Simulation summary

Compound	Symmetry	Case	Method	Remark	Result
Pd2BaPSb	I4/mmm, #139	V_Pd[0] defect (next to 4 Sb), 30-atom cell	r2SCAN	-	mean outward shift of the defect site's first shell of neighbours 0.051 Å; largest shift of a host atom 0.085 Å
Ru6ZrSc5	Immm, #71	(001) slab, 20.2 Å film	HSE06	doubtful: it includes the strain energy of another functional's geometry	surface energy 2.06 J/m2
ScBaP	P4/nmm, #129	(100) slab, 10.5 Å film	PBEsol	-	surface energy 0.84 J/m2
Li8N2Te	I41md, #109	Bi_Te defect, 1 in 4	r2SCAN+D3(BJ)-ATM	-	substitution energy 2.46 eV
InSbS3	C2/m, #12	freestanding sheet, 2 layers	LDA	-	hole mass (harmonic mean over directions) 0.717 m_e
ferberite (WFeO4)	P2/c, #13	-	r2SCAN	-	net moment 0.67 μB/atom
Fe5Al2	R-3m	(0001) surface, 11.6 Å film	HSEsol	-	theoretical band gap 0.00 eV
Al3Ga2Zn2	C2/m, #12	(100) slab, 22.8 Å film	HSE06	-	density of states within about 0.2 eV of the Fermi level 0.317 states/eV per atom